At the r2SCAN+rVV10//rev-vdW-DF2 level, the reaction Al(CH3)* → Al* + CH3* on Al-terminated Al3Ti(110) (remark: the same calculation in rev-vdW-DF2 missed its lab check) shows an activation energy (Ea) relative to the adsorbed reactant state of 1.27 eV. At the r2SCAN level, an O atom (bonded to 1 Ga and 2 Zn; 3.26 Å from the defect) at interstitial H (charge +1; as a hydroxyl; nearest metals Zn at 2.5 Å, In at 2.7 Å, In at 2.8 Å, In at 3.2 Å and In at 3.2 Å) in amorphous indium gallium zinc oxide with an atomic ratio of In:Ga:Zn = 2:1:1 (remark: such values missed their lab check; a learned potential made the glass) shows a ¹⁷O quadrupole coupling constant (C_Q) of 5.30 MHz and an EFG asymmetry parameter η of 0.43. At the r2SCAN level, an H atom (neighbours Ga at 1.58 Å (which has 4 O), Zn at 2.09 Å (4 O); nearest O at 2.66 and 2.70 Å) at an O vacancy holding one H (charge 0; as H on metal; the missing O was bonded to 1 Ga and 3 Zn; nearest metals Zn at 1.4 Å, Ga at 1.8 Å, Ga at 3.2 Å, Zn at 3.4 Å and Ga at 3.6 Å) in amorphous indium gallium zinc oxide with an atomic ratio of In:Ga:Zn = 1:3:2 (remark: a learned potential made the glass; this form is never the stable one in HSE06) shows a s-projected atomic spin population (PAW sphere) of 0.000 electrons. At the PBEsol level, substitutional Al on the Si sublattice at the Σ5 (310)/[001] STGB in fluorite NiSi2 (one impurity atom per 0.92 nm²) (remark: not checked against measurements) shows a min E_seg vs. substitutional solute in bulk NiSi2 (E_seg < 0: segregation favored) of 0.00 eV. According to rev-vdW-DF2 with HSE06 band edges, the Zn interstitial in alpha-aluminium oxide (Δμi = 0 for all elements, relative to the elemental phases) (remark: a lower state may be missing; not checked against measurements) has an E_form (EF at midgap) of 5.55 eV and a thermodynamically stable charge state at EF = E_VBM + Eg/2 of 2 e. According to rev-vdW-DF2, Ga in place of one Al atom in the top plane of the Al/Sc-terminated Al3Sc(111) surface (remark: this method missed its lab check on pure metals) has a ΔE for host + GaH3(g) → host with Ga in place of one Al + 3/2 H2(g) + Al(s) of -1.73 eV and a ΔE_seg (this site minus the equivalent site at 4.9 Å depth) of -0.14 eV. At the scalar-relativistic r2SCAN level, an isolated pair of neutral Cu and Xe atoms (lowest electronic state found, spin-unrestricted) shows a ⟨S²⟩ at 0.7 Å of 0.75, a ⟨S²⟩ at 0.8 Å of 0.76, a ⟨S²⟩ at 0.9 Å of 0.75, a ⟨S²⟩ at 1 Å of 0.75, a ⟨S²⟩ at 1.1 Å of 0.75 and a ⟨S²⟩ at 1.2 Å of 0.75. According to PBE0-D3(BJ)/SMD//B3LYP-D4, the aqueous cleavage of the Ti-N bond of Ti(NH2)3-NHTi(NH2)3 (a cluster model of a nitrogen-rich nitride of Ti) by water (3 further explicit waters, in pure water, hydrolysis) (remark: this method missed its lab check; includes the metal's uptake of water; the metal may hold too few waters; forms with a further bridge, which can be much lower, were left out) has a Gibbs free energy of the reactant complex relative to the separated reactants at 25 °C of -321.4 kJ/mol, a Gibbs free energy of activation for Ti–N bond cleavage at 25 °C relative to the separated reactants of -292.7 kJ/mol and a relative free energy of the product complex (PC) at 25 °C, with the sum of the isolated reactants set to zero of -355.4 kJ/mol. According to r2SCAN, lanthanum(III) oxide in #164 (A-type structure, in tension along [10-10], other stresses relaxed) has a La-O bond length (most elongated bond of this type) under a tensile strain of 12.5% of 3.307 angstrom, a La-O bond length (most elongated bond of this type) under a tensile strain of 15% of 3.421 angstrom, a La-O bond length (most elongated bond of this type) under a tensile strain of 17.5% of 3.528 angstrom, a La-O bond length (most elongated bond of this type) under a tensile strain of 20% of 3.616 angstrom, a La-O bond length (most elongated bond of this type) under a tensile strain of 22.5% of 3.675 angstrom and a La-O bond length (most elongated bond of this type) under a tensile strain of 24% of 3.685 angstrom. At the DD-PBE0 on HSE06 geometries level, Zn on Si's site in diamond cubic Si in Fd-3m (charge 0, spin 1, about C3v symmetry) (remark: the ground state is unsure; sensitive to the k-mesh) shows a total spin population on the Si atoms of 1.79 electrons and a total spin population on the Zn atoms of 0.21 electrons. At the LAK on r2SCAN geometries level, SnO2 (P42/mnm) doped on the Sn site at an atomic ratio W/(W+Sn) of 6.25% (1.7×10²¹ cm⁻³) (periodic neutral impurities, r2SCAN lattice of the undoped host, spin-orbit coupling neglected) (remark: not checked against measurements; dopant states pin the Fermi level, so the carrier count is an estimate) shows a calculated mean energy of the majority-spin W d level in the gap (above the valence band edge) of 1.97 eV, a calculated bottom of the majority-spin W d level in the gap (above the valence band edge) of 1.86 eV, a calculated top of the majority-spin W d level in the gap (above the valence band edge) of 2.03 eV, a filling of the majority-spin W d level in the gap of 100 % and a share on W of the majority-spin W d level in the gap of 73 %. According to r2SCAN+rVV10, one HCl molecule in amorphous SiCN:H dielectric whose H atomic fraction is 21% (represented by Si46N32C26H28) (lowest-energy site in one cell, centered 2.33 Å from the nearest atom of the pristine glass, shortest H–H contact 1.31 Å) (remark: not checked against measurements; the glass is a bond-switching model; for the intact gas, which may also react with the glass) has a gas insertion energy E_ins (w.r.t. the free gas, negative for binding) of -0.25 eV and an E_sol(with ZPE) − E_sol(without ZPE) of 0.04 eV. At the r2SCAN-D4//ωB97X-D3(BJ) level, the gas-phase dissociative ionization e⁻ + VCl3I → VCl2I⁺ + Cl + 2 e⁻ (remark: not checked against measurements) shows a thermochemical threshold at 0 K of 12.05 eV. According to r2SCAN+rVV10, the reaction Hf(MeCp)2Me2 → Hf(MeCp)Me2* + MeCp* (Hf(MeCp)2Me2 = dimethylbis(methylcyclopentadienyl)hafnium) on clean (111) surface of platinum (cell footprint 1.07 nm²) (remark: this method missed its lab check on barriers; a higher saddle may lie on the way; a lower, reacted state exists; crowded by its periodic images; its electronic state is in doubt; the saddle may be that of another motion) has a surface reaction barrier starting from the adsorbed state of 0.07 eV. According to HSE06, scandium copper germanide (Sc3Cu4Ge4) in #71 (relaxed using the r2SCAN functional, a the shortest axis and c the longest) has a ballistic conductance per unit area across the (111) plane of 0.289 ×10¹⁵ S/m². According to PBE0-D3(BJ)//ωB97X-D3(BJ), the gas-phase dissociative electron attachment e⁻ + tBuCl → CH3CClCH3⁻ + CH3 (parent molecule: tert-butyl chloride) (remark: not checked against measurements) has a thermochemical threshold at 0 K of 3.16 eV. According to HSE06 on r2SCAN geometries, an O atom (bonded to 1 In and 2 Ga; 2.53 Å from the defect) at an O vacancy holding one H (charge -1; as H on metal; the missing O was bonded to 1 In and 3 Ga; nearest metals Ga at 1.5 Å, Ga at 2.1 Å, Ga at 2.1 Å, In at 2.3 Å and In at 3.5 Å) in a-InGaO (In:Ga = 1:5) (remark: such values missed their lab check; a learned potential made the glass; metals trap two of the electrons, and in HSE06 such forms are almost never as stable as charge +1) has a ¹⁷O quadrupole coupling constant (C_Q) of 4.78 MHz. According to HSE06, substitutional In in diamond-cubic germanium (charge state -1) has a direction-independent on-site spring constant k of indium of 10.6 eV/Å². According to HSE06 on r2SCAN+rVV10 geometries, perovskite-phase SrTiO3 with Hf occupying 1 of the Ti sites in 8 formula units (no external stress) (remark: not checked against measurements) has an energy with respect to 0.875 SrTiO3 + 0.125 SrHfO3 in their perovskite phases of 36.7 meV per formula unit. At the HSE06 level, the Cu interstitial in rhombohedral aluminum trifluoride (remark: a lower state may be missing; less sure for a partly filled d or f shell; a charge may not be stable; the host's gap may be too narrow; this method missed its lab check) shows a transition level ε(+1/0) measured from the VBM of 9.05 eV, a transition level ε(+1/0) measured down from the CBM of 1.49 eV, a transition level ε(0/-1) measured from the VBM of 9.28 eV and a transition level ε(0/-1) measured down from the CBM of 1.25 eV. According to PBEsol, scandium-doped wurtzite GaN (25% of cation sites) (film orientation (0001), 0% biaxial strain, single quasi-random Ga36Sc12N48 supercell, lowest unconstrained path located for switching 48 formula units) (remark: not checked against measurements) has a polarization switching barrier of 90.2 meV per formula unit. At the scalar-relativistic ωB97M-V level, the Cr–Rb pair (neutral atoms, isolated) (lowest electronic state found, relative to the separated-atom limit) (remark: not checked against measurements) shows an interatomic potential energy U(r) at r = 0.25 Å of 9282.8 eV, an interatomic potential energy U(r) at r = 0.3 Å of 6120.3 eV, an interatomic potential energy U(r) at r = 0.35 Å of 4171.2 eV, an interatomic potential energy U(r) at r = 0.4 Å of 2851.1 eV, an interatomic potential energy U(r) at r = 0.45 Å of 2021.3 eV and an interatomic potential energy U(r) at r = 0.5 Å of 1483.9 eV. At the BEEF-vdW on rescaled rev-vdW-DF2 geometries level, inward diffusion of H at the Nb(110) surface (1.6 H atoms/nm², from its most stable site up to 2.15 Å deep to that 2.15 to 4.3 Å deep) shows an energy barrier for the entire pathway, neglecting zero-point vibrational energy of 0.14 eV. At the CCSD(T)//ωB97X-D3(BJ) level, electron-induced dipolar dissociation (DD) of an isolated Ag(N2) molecule into [N2]⁺ and Ag⁻ (remark: not checked against measurements) shows a thermochemical threshold at 0 K of 14.27 eV. At the PBEsol on HSE06 geometries level, N on O's site with added H (charge 0; 1.7 Å into the amorphous InGaZn4O7 from the interface; nearest its centre are H at 0.5 Å, N at 0.5 Å and Zn at 2.0 Å) in a stack of amorphous Al2O3 film on amorphous InGaZn4O7 (remark: atoms' shifts narrowly missed their lab check; one small model of the interface; a lower structure may be missing) shows an initial-state shift in the 1s binding energy of one oxygen atom caused by the defect centered 3.6 Å away of 0.00 eV and a defect-induced initial-state O 1s binding-energy shift averaged over 2 atoms 3.7 Å from the defect center of -0.01 eV. According to r2SCAN + spin-orbit coupling + Boltzmann transport with a constant mean free path, the Ca-Ni-Sn compound CaNi4Sn2 in #140 (cell and coordinates from the r²SCAN meta-GGA) (remark: the same calculation in r2SCAN missed its lab check; so anisotropic that a polycrystal's value can lie far from the mean) has an initial slope dρ_H/dB of the ordinary Hall resistivity for B ∥ a at 295 K (negative if electron-like) of -2.04 ×10⁻¹⁰ m³/C, a 295 K low-field ordinary Hall coefficient (B along c, electrons negative, holes positive) of -4.36 ×10⁻¹⁰ m³/C and an ordinary Hall effect (OHE) coefficient averaged over orientations at 295 K (weak field, negative for electrons) of -2.81 ×10⁻¹⁰ m³/C. According to HSE06-D3(BJ)//r2SCAN+rVV10, tetrakis(dimethylamido)hafnium adsorbed on a full inhibitor layer of trimethoxy(propyl)silane (bound by Si(nPr)(OMe)3 + H* → SiC5H13O2* + CH4O; 2.0 per nm²) on amorphous WO3, OH coverage 4.1 nm⁻² (native WOx model) (cell footprint 1.46 nm²) (remark: not checked against measurements; its electronic state is in doubt; may be too low, as electrons probably enter the slab's coarsely sampled conduction band; one patch of a glass that a learned potential made; the adsorbed precursor has a lower state, perhaps behind a barrier) has an adsorption energy for molecular (undissociated) adsorption, negative if favourable of -0.62 eV. According to r2SCAN+rVV10 on rescaled PBEsol geometries, the (6 5 -1)-oriented surface of ruthenium monoaluminide in #221 (vicinal to (110), no surface reconstruction) (remark: not checked against measurements; run without spin, though a magnetic state lies lower) has a surface energy σ of 2.88 J/m2. According to harmonic transition-state theory on rev-vdW-DF2, the reaction CH3CCH2* → CH3CCH* + H* on Al-terminated θ-CuAl2(001) (remark: this method missed its lab check on barriers) has a base-10 logarithm of the forward reaction rate constant in s⁻¹ at 200 °C of 2.8, a base-10 logarithm of the forward reaction rate constant in s⁻¹ at 300 °C of 4.6, a base-10 logarithm of the forward reaction rate constant in s⁻¹ at 400 °C of 6.0 and a base-10 logarithm of the per-site reverse rate constant in s⁻¹ at 300 °C and unit coverages of 7.7. According to r2SCAN+rVV10, calcium-doped tetragonal HfO2 (space group P42/nmc) with Ca on 3.12% of its cation sites and compensating vacancies on 1.56% of its O sites (in-plane cell vectors of the polar phase's (001) plane scaled by -2% biaxial strain, own orientation of lowest energy, one special quasi-random Hf31CaO63 cell) (remark: not checked against measurements) has an ε∞ (mean) of 4.74. According to r2SCAN+rVV10, polar orthorhombic (Pca21) Hf0.5Zr0.5O2 with Ca on 3.12% of the cation sites and compensating vacancies on 1.56% of the O sites (clamped to the polar phase's (001) plane at -1% biaxial strain, in its own lowest orientation, one quasi-random Zr16Hf15CaO63 cell) (remark: not checked against measurements) has an energy above the polar Pca2_1 film of 0.0 meV per formula unit. At the HSE06 on r2SCAN+rVV10 geometries level, Y-doped antipolar orthorhombic Pbca ZrO2 with 6.25% Y on the cation sites and 1.56% charge-compensating O vacancies on the O sites (in-plane cell vectors of the polar phase's (111) plane scaled by -3% biaxial strain, own orientation of lowest energy, one special quasi-random Zr30Y2O63 cell) (remark: not checked against measurements) shows an energy above the polar Pca2_1 film of -2.5 meV per formula unit.